Q: What does SOGGA give for Sn$_{2}$ZnO$_{3}$ (tin zinc oxide) (#59)?
A: The mean clamped-ion dielectric constant is 6.955 and the n$_{avg}$ (long-wavelength limit, mean over directions) is 2.637.

Task: estimate the GGA-PBEsol result for LiAgCuTaTe4 (P222) (remark: doubtful).
Answer: mean clamped-ion dielectric constant 6.998 and n$_{avg}$ (long-wavelength limit, mean over directions) 2.645

Task: estimate the GGA-PBEsol result for SrS$_{6}$ (strontium sulfide) (#15).
Answer: mean clamped-ion dielectric constant 7.043 and n$_{avg}$ (long-wavelength limit, mean over directions) 2.654

Task: estimate the DFT-LDA result for Li$_{8}$Te$_{3}$S (#221).
Answer: mean clamped-ion dielectric constant 4.861, n$_{avg}$ (long-wavelength limit, mean over directions) 2.205 and extraordinary minus ordinary refractive index 0.000

Task: estimate the DFT-LDA result for Ba$_{2}$AgSbO$_{6}$ (#87) (remark: doubtful).
Answer: mean clamped-ion dielectric constant 7.916 and n$_{avg}$ (long-wavelength limit, mean over directions) 2.813

Q: What does r²SCAN+D3(BJ) give for Na2LiSc6Nb3N12 (Fmm2)?
A: The mean clamped-ion dielectric constant is 8.773 and the n$_{avg}$ (long-wavelength limit, mean over directions) is 2.962.

Task: estimate the GGA-PBEsol result for Sc$_{4}$MgCdS$_{8}$ (scandium magnesium cadmium sulfide) (#216) (remark: doubtful).
Answer: mean clamped-ion dielectric constant 7.092 and n$_{avg}$ (long-wavelength limit, mean over directions) 2.663

Task: estimate the GGA-PBEsol result for KTl$_{2}$TaSe$_{4}$ (potassium thallium tantalum selenide) (#121).
Answer: mean clamped-ion dielectric constant 6.933 and n$_{avg}$ (long-wavelength limit, mean over directions) 2.633

Q: What does GGA-PBEsol give for Al$_{4}$Sb$_{3}$P (#215) (remark: doubtful)?
A: The mean clamped-ion dielectric constant is 11.35 and the n$_{avg}$ (long-wavelength limit, mean over directions) is 3.369.

Task: estimate the GGA-PBEsol result for RbTeS$_{2}$ (#1).
Answer: mean clamped-ion dielectric constant 7.417 and n$_{avg}$ (long-wavelength limit, mean over directions) 2.723

Task: estimate the GGA-PBEsol result for Ag$_{2}$AlGaSSe$_{3}$ (#1) (remark: doubtful).
Answer: mean clamped-ion dielectric constant 8.068 and n$_{avg}$ (long-wavelength limit, mean over directions) 2.840

Q: What does EV93 give for Au$_{3}$TaSe$_{4}$ (gold tantalum selenide) (#215)?
A: The mean clamped-ion dielectric constant is 7.173, the n$_{avg}$ (long-wavelength limit, mean over directions) is 2.678 and the extraordinary minus ordinary refractive index is 0.000.

Q: What does GGA-PBEsol give for Sr4Zn2N2AsP (Pm) (remark: doubtful)?
A: The mean clamped-ion dielectric constant is 9.045 and the n$_{avg}$ (long-wavelength limit, mean over directions) is 3.007.

Task: estimate the HLE16 result for Ir$_{2}$As$_{2}$TeSe (#4) (remark: doubtful).
Answer: mean clamped-ion dielectric constant 20.98 and n$_{avg}$ (long-wavelength limit, mean over directions) 4.580

Task: estimate the GGA-PBEsol result for Ba$_{3}$Sr$_{3}$BiSb$_{2}$Cl$_{3}$ (#8) (remark: doubtful).
Answer: mean clamped-ion dielectric constant 7.429 and n$_{avg}$ (long-wavelength limit, mean over directions) 2.726

Q: What does GGA-PBEsol give for Hf2ZrSnO8 (P-42m)?
A: The mean clamped-ion dielectric constant is 5.260, the n$_{avg}$ (long-wavelength limit, mean over directions) is 2.293 and the extraordinary minus ordinary refractive index is 0.005.

Task: estimate the r²SCAN result for Li3Al2GaO6 (Cm).
Answer: mean clamped-ion dielectric constant 3.026 and n$_{avg}$ (long-wavelength limit, mean over directions) 1.740

Task: estimate the GGA-PBEsol result for Mg$_{2}$SnSiN$_{4}$ (#121).
Answer: mean clamped-ion dielectric constant 5.438 and n$_{avg}$ (long-wavelength limit, mean over directions) 2.332

Task: estimate the GGA-PBEsol result for Mg2Zn4GeO8 (I4/mmm).
Answer: mean clamped-ion dielectric constant 4.192 and n$_{avg}$ (long-wavelength limit, mean over directions) 2.047

Task: estimate the GGA-PBEsol result for Na$_{2}$SeS (#186) (remark: doubtful).
Answer: mean clamped-ion dielectric constant 5.295 and n$_{avg}$ (long-wavelength limit, mean over directions) 2.301

Task: estimate the GGA-PBEsol result for KNaLiRhH6 (F-43m).
Answer: mean clamped-ion dielectric constant 4.146, n$_{avg}$ (long-wavelength limit, mean over directions) 2.036 and extraordinary minus ordinary refractive index 0.000

Q: What does GGA-PBEsol give for BaSr$_{2}$Te$_{2}$S (#15)?
A: The mean clamped-ion dielectric constant is 5.865 and the n$_{avg}$ (long-wavelength limit, mean over directions) is 2.422.

Task: estimate the GGA-PBEsol result for KHgTlTe (potassium mercury thallium telluride) (#216) (remark: doubtful).
Answer: mean clamped-ion dielectric constant 13.19 and n$_{avg}$ (long-wavelength limit, mean over directions) 3.631

Q: What does GGA-PBEsol give for K2MgZrSe3S (Pm) (remark: doubtful)?
A: The mean clamped-ion dielectric constant is 6.894 and the n$_{avg}$ (long-wavelength limit, mean over directions) is 2.626.

Task: estimate the GGA-PBEsol result for GaAl4Sb5 (I-4m2) (remark: doubtful).
Answer: mean clamped-ion dielectric constant 13.27 and n$_{avg}$ (long-wavelength limit, mean over directions) 3.643

Task: estimate the r²SCAN+D3(BJ) result for Ba$_{3}$RaF$_{8}$ (barium radium fluoride) (#221).
Answer: mean clamped-ion dielectric constant 2.286, n$_{avg}$ (long-wavelength limit, mean over directions) 1.512 and extraordinary minus ordinary refractive index 0.000

Q: What does r²SCAN+D3(BJ)-ATM give for Sr$_{2}$InGa$_{3}$O$_{8}$ (strontium indium gallium oxide) (#166)?
A: The mean clamped-ion dielectric constant is 3.825 and the n$_{avg}$ (long-wavelength limit, mean over directions) is 1.956.

Q: What does GGA-PBEsol give for LiCu2TaSe4 (P-42m)?
A: The mean clamped-ion dielectric constant is 5.724 and the n$_{avg}$ (long-wavelength limit, mean over directions) is 2.393.

Q: What does r²SCAN give for B4TeSe3S4 (P1)?
A: The mean clamped-ion dielectric constant is 4.355 and the n$_{avg}$ (long-wavelength limit, mean over directions) is 2.087.

Q: What does GGA-PBEsol give for BaMg2N2O8 (P-3)?
A: The mean clamped-ion dielectric constant is 2.705, the n$_{avg}$ (long-wavelength limit, mean over directions) is 1.645 and the extraordinary minus ordinary refractive index is -0.001.

Task: estimate the GGA-PBEsol result for Tl$_{2}$InN$_{3}$O$_{6}$ (#5) (remark: doubtful).
Answer: mean clamped-ion dielectric constant 5.449 and n$_{avg}$ (long-wavelength limit, mean over directions) 2.334

Q: What does r²SCAN+D4 give for Si$_{2}$S$_{3}$Se (#8)?
A: The mean clamped-ion dielectric constant is 4.036 and the n$_{avg}$ (long-wavelength limit, mean over directions) is 2.009.